## monoclinic Ag2 Cd1 S3 Si1 Te1 (Cm), (010)-oriented surface, d$_{slab}$ = 11.8 Å
optB88-vdW results
ionisation energy: 5.69 eV

## tetragonal lithia (Li$_2$O) (P4$_2$/mnm), (100)-oriented surface, d$_{slab}$ = 10.7 Å
HSE06 results
ionisation energy: 4.12 eV

## cubic intermetallic CaZnSn (F-43m), (110)-oriented surface, d$_{slab}$ = 7.0 Å
r2SCAN+D3(BJ)-ATM results
ionisation energy: 3.91 eV

## tetragonal Br2 Cl4 Cs2 Sn1 (I4/mmm), (100)-oriented surface, d$_{slab}$ = 11.3 Å
HSEsol results
ionisation energy: 7.75 eV

## rhombohedral lanthanum zinc vanadium oxide La$_2$ZnVO$_6$ (R-3), (11-20)-oriented surface, d$_{slab}$ = 5.6 Å
HSE06 results
ionisation energy: 5.24 eV

## Sn3GeS4Se4 (Pm), sheet, 1 layer
rVV10 results
ionisation energy: 6.08 eV

## rhombohedral lanthanum iron palladium oxide La$_2$FePdO$_6$ (R-3), (11-20)-oriented surface, d$_{slab}$ = 8.5 Å
HISS results
remark: not the ground state
ionisation energy: 6.38 eV

## magnesium mercury sulfide MgHgS$_2$, film with its surfaces parallel to the (010) planes, thickness t ≈ 9 Å (ordered-cell indices)
vdW-DF3-opt1 results
ionisation energy: 5.93 eV

## orthorhombic rubidium calcium chloride RbCa$_2$Cl$_5$ (Immm), (100)-oriented surface, d$_{slab}$ = 6.3 Å
HSE12 results
ionisation energy: 7.43 eV

## monoclinic Os1 Sb1 Te1 (P2$_1$/c), (100)-oriented surface, d$_{slab}$ = 12.1 Å
PBEsol results
ionisation energy: 4.75 eV

## orthorhombic Cl3 F1 Rb2 V1 (Immm), (100)-oriented surface, d$_{slab}$ = 4.2 Å
HISS results
remark: not the ground state
ionisation energy: 5.38 eV

## monoclinic rubidium selenide Rb$_2$Se$_5$ (C2/m), (010)-oriented surface, d$_{slab}$ = 17.0 Å
MGGAC results
ionisation energy: 4.60 eV

## RbCl2 (I4/mmm), (100) surface, 6.7 Å film
r2SCAN+SOC results
ionisation energy: 5.37 eV

## monoclinic Bi1 S1 Sb1 Te2 (Cm), 2D form, 1 ML
rSCAN results
remark: doubtful
ionisation energy: 5.30 eV

## tetragonal F2 O3 Sr2 Ti1 (P4/nmm), (100)-oriented surface, d$_{slab}$ = 9.4 Å
r2SCAN results
ionisation energy: 5.51 eV

## tetragonal magnesium beryllium tin arsenide MgBeSn$_2$As$_4$ (I-4), (100)-oriented surface, d$_{slab}$ = 14.4 Å
PBEsol results
ionisation energy: 4.65 eV

## monoclinic As1 Ga3 In1 N3 (Cm), (010)-oriented surface, d$_{slab}$ = 5.2 Å
r2SCAN+D4 results
ionisation energy: 5.41 eV

## alpha-osmium tetraphosphide, (010)-oriented surface, d$_{slab}$ = 9.3 Å
HISS results
ionisation energy: 6.15 eV

## hafnium tin platinum sulfide HfSnPtS$_6$, 2D form
LDA results
ionisation energy: 6.75 eV

## RhAlCl6, Co substituting for Rh in a sheet, 1 in 4
PBEsol results
ionisation energy: 6.79 eV

## perovskite CaCrO$_3$, (001)-oriented surface, d$_{slab}$ = 10.5 Å
HSE06 results
remark: not the ground state
ionisation energy: 6.62 eV

## trigonal indium tin chromium fluoride InSnCrF$_6$ (P3), 2D form, 1 ML
vdW-DF results
remark: doubtful
ionisation energy: 7.64 eV

## InGa4NAs4 (R3m), (11-20) surface, 5.9 Å film
LDA results
ionisation energy: 5.18 eV

## tetragonal magnesium acetylide (MgC$_2$) (P4$_2$/mnm), (100)-oriented surface, d$_{slab}$ = 15.7 Å
HSE06 results
ionisation energy: 7.08 eV

## tetragonal Br2 Cl1 In2 K1 (I4/mmm), (110)-oriented surface, d$_{slab}$ = 9.6 Å
r2SCAN results
ionisation energy: 4.80 eV

## zinc-blende BePo (F-43m), (110) surface, 8.2 Å film
PBEsol results
ionisation energy: 4.80 eV

## Cd4HgS3Te2 (Cm), (010) surface, 4.3 Å film
BLYP results
ionisation energy: 5.20 eV

## monoclinic Ag2 Cd1 Se1 Si1 Te3 (Cm), (010)-oriented surface, d$_{slab}$ = 17.5 Å
TASK results
ionisation energy: 5.38 eV

## 2H-tin(IV) sulfide, 2D form, 2-layer stack
PBEsol+D3(BJ) results
ionisation energy: 6.76 eV
lab value: SnS2 (P-3m1): ionisation energy 6.44 eV (single crystal, 300 K, slight surface contamination, possible band bending, XPS)

## hexagonal intermetallic K$_2$NaBi (P6$_3$/mmc), (10-10)-oriented surface, d$_{slab}$ = 4.9 Å
HISS results
ionisation energy: 2.01 eV

## hexagonal yttrium gold oxide YAuO$_2$ (P6$_3$/mmc), (10-10)-oriented surface, d$_{slab}$ = 6.1 Å
HSE06@PBE results
ionisation energy: 6.14 eV

## Sr2MgBi2 (Cmc21), (110) surface, 18.8 Å film
optB88-vdW results
ionisation energy: 2.65 eV